Simulation summary

Crystal  Space group  Case  Theory  Remark  Result
N2U  No. 225  (111)-oriented surface, 9.0 Å film  r²SCAN  -  E_surf 1.2 J/m²
Cl5Cs2NbSe  No. 107  (100)-oriented surface, 7.3 Å film  PET-OMAD-S+D3(BJ) (machine-learned potential)  -  E_surf 0.3 J/m²
Pt3S8Sn  No. 164  -  PET-MAD-S 1.6+D3(BJ) (machine-learned potential)  -  volume per atom 20 Å3/atom
GaO3Si  No. 162  (11-20)-oriented surface, 9.4 Å film  MS-B86bl  doubtful: it includes the strain energy of another functional's geometry  E_surf 1.0 J/m²
BaCl2H2O7  No. 15  substitutional Se on the Cl site, 1 in 4  HSE  -  a-axis length 12.79 Å; unit-cell parameter b 8.047 Å; unit-cell parameter c 9.000 Å; ⟨dNN⟩ (dopant site, 3-fold coordination) 1.646 Å; relative change in volume per atom 1.959 %
CdHgTe2  P3m1  -  GGA-PBEsol  -  volume per atom 34 Å3/atom
Ag6CuPt7  No. 38  -  EAM (force field)  -  G_VRH 48.62 GPa; Hill-averaged Young's modulus 131.6 GPa; Γ-point frequency of the computational cell's topmost phonon branch 193.0 1/cm; excess enthalpy over a mechanical mixture of I4/mmm Ag3Cu4 and I4/mmm Ag3Pt4 -40.92 meV per atom; VRH Poisson's ratio 0.354; polycrystalline longitudinal sound velocity 3.667 km/s
C2Hf2Ti  No. 12  -  PBEsol+DMFT  -  long-time d-shell moment in the paramagnet (maximum over sites) 0.104 μB; max. instantaneous d moment 1.536 μB; quasiparticle mass enhancement 1.070
Al3In3P5Sb  No. 156  substitutional Ge on the Al site (site 2 of 3), 1 in 12  GGA-PBEsol  -  substitutional energy 1.4 eV
Hf3SiN  -  (110) film, about 10 Å thick (on the ordered crystal's own axes)  GGA-PBEsol  -  a-axis length 5.722 Å; unit-cell parameter b 8.449 Å; nearest-neighbor distance averaged over all atoms 2.261 Å; thickness excluding van der Waals radii 8.383 Å
PdScSn  No. 190  substitutional Cd on the Pd site (10-fold site), 1 in 12  vdW-DF3-opt2  doubtful  average DOS within approximately ±0.4 eV of the Fermi level 0.410 states/eV per atom
B2Ni3Pd  No. 42  -  SCAN+rVV10  -  average DOS within approximately ±0.2 eV of the Fermi level 0.544 states/eV per atom
La2MgO4  No. 64  (110)-oriented surface, 10.0 Å film  WC  doubtful: it includes the strain energy of another functional's geometry  E_surf 1.4 J/m²
In5Rh2Zn  No. 84  -  r²SCAN  -  average DOS within approximately ±0.4 eV of the Fermi level 0.309 states/eV per atom
CrMo2N4V  No. 156  neutral antisite vanadium on the Mo sublattice (site 1 of 2), 32-atom cell  GGA-PBEsol  doubtful  maximum atom-resolved spin moment 1.052 μB
RuPb2  P42/mnm  -  GGA-PBEsol  -  average DOS within approximately ±0.4 eV of the Fermi level 0.541 states/eV per atom; G_VRH 35.51 GPa; Hill-averaged Young's modulus 94.06 GPa; VRH Poisson's ratio 0.324
Mn2Rh3Si  No. 65  (010)-oriented surface, 12.6 Å film  GGA-PBEsol  -  nearest-neighbor distance averaged over all atoms 2.501 Å; distance between the top and bottom atomic planes of the slab 10.73 Å; minimum atomic pair distance r_min 2.437 Å
B6HfTa4  No. 10  -  OFR2  -  average DOS within approximately ±0.4 eV of the Fermi level 0.182 states/eV per atom
NiRh8  No. 139  (110)-oriented surface, 22.5 Å film  r²SCAN  -  nearest-neighbor distance averaged over all atoms 2.627 Å; distance between the top and bottom atomic planes of the slab 20.59 Å; minimum atomic pair distance r_min 2.570 Å
O7Sc2V2  No. 12  substitutional Mn on the Sc site, 1 in 6  mBEEF  -  total spin magnetic moment of the cell 9.999 μB; maximum atom-resolved spin moment 4.371 μB
CHgN2  No. 14  substitutional As on the C site, 1 in 8  rVV10  doubtful: the cell isn't fully relaxed  total spin magnetic moment of the cell 1 μB; maximum atom-resolved spin moment 0.247 μB
AlAuY  No. 62  -  r²SCAN  -  average DOS within approximately ±0.4 eV of the Fermi level 0.475 states/eV per atom
Co5NbRuW  No. 25  neutral W vacancy, 32-atom cell, from the pure elements  SOGGA11  doubtful: it includes the strain energy of another functional's geometry  energy of formation 2.4 eV
LaRu3Ta2  No. 123  (110)-oriented surface, 6.6 Å film  r2SCAN+SOC  -  calculated bandgap 0.0 eV
AlGe2La  -  slab model of the (001) surface, about 7 Å thick (on the ordered crystal's own axes), with Cu for the outermost Al  r²SCAN  -  average DOS within approximately ±0.2 eV of the Fermi level 0.433 states/eV per atom
Cd4HgSeTe4  No. 8  neutral Cd vacancy (next to 1 Se and 3 Te), 30-atom cell  HSE  -  calculated widest DOS gap near the Fermi level EF 1.065 eV; calculated gap between the highest occupied and lowest unoccupied levels 0.000 eV
Al3GeV12  No. 47  substitutional Ga on the Al site (site 2 of 2), 1 in 6  r2SCAN+D3(BJ)-ATM  -  substitutional energy -0.2 eV
Sc6Al2N  Fm-3m  neutral H interstitial, 36-atom cell  HISS  -  average DOS within approximately ±0.4 eV of the Fermi level 0.687 states/eV per atom
CaGa2Mg5  No. 12  -  BEEF-vdW  -  calculated bandgap 0.0 eV
2H delafossite AgAlO2  -  substitutional Cu on the Ag site, 1 in 8  HSE  doubtful: it includes the strain energy of another functional's geometry  substitutional energy -0.5 eV
Ag2HPS4  No. 1  -  OFR2  -  volume per atom 19 Å3/atom
AuCu2  No. 141  (001)-oriented surface, 23.0 Å film  HISS  -  average DOS within approximately ±0.2 eV of the Fermi level 0.218 states/eV per atom